First-principles data

Bi2InSbSe6 (Pm) by DFT (PBEsol) -> calculated E_gap 0.28 eV
InGa2AsSb2 (P3m1), -2.4% biaxial strain parallel to (0001) by HSE06 hybrid DFT -> density of electronic states g(E) within roughly 0.2 eV on either side of the Fermi level 0.039 states/eV per atom
TiNbMoZn (P4mm), uniaxial ε_[001] = -3%, ε_⊥ = 0 by r2SCAN meta-GGA -> density of electronic states g(E) within roughly 0.2 eV on either side of the Fermi level 0.765 states/eV per atom, ⟨v_F⟩ 3.057 10⁵ m/s, E_strain 10.61 meV/atom, uniaxial stress (+ tensile, − compressive) -7.599 GPa
KAlSnO4 (I-4) by DFT (PBEsol) -> Hill-averaged shear modulus G_H 14.67 GPa, VRH Young's modulus 38.65 GPa, elastic tensor component C11 75.93 GPa, elastic tensor component C12 25.27 GPa, elastic tensor component C13 28.46 GPa
ScCu5 (F-43m) by RPA@r2SCAN -> ΔE_f -0.16 eV/atom
NaLiTeO4 (I-4), uniaxial ε_[110] = +2.4%, ε_⊥ = 0 by mTASK -> calculated E_gap 5.25 eV
Ir2PdMg3 (Cmmm) by DFT (PBEsol) -> lowest Γ-point phonon frequency excluding acoustic modes (imaginary reported as negative) 54.11 1/cm
TiIr (Cmmm) by MACE-MPA-0 (machine-learned potential) -> lowest Γ-point phonon frequency excluding acoustic modes (imaginary reported as negative) 81.62 1/cm